DFT results

RbCdMoF$_{6}$ in Imma, orthorhombic by r2SCAN+U → average electron effective mass 0.62 m_0
Ag3GeF9 in C2/c by r²SCAN → G-modulus 15.9 GPa, Young's modulus E 41.5 GPa, Poisson's ratio (μ) 0.31, ρ 4.91 g/cc, bulk modulus under hydrostatic loading 32.6 GPa, universal anisotropy factor A$_{U}$ 2.0